First-principles data

1. Ni<sub>7</sub>Ge (Fm-3m), Si dopant on a Ge site, 1 in every 4 substituted: r2SCAN (remark: doubtful: two programs disagree under PBEsol) net spin magnetic moment per cell 14.26 Bohr magnetons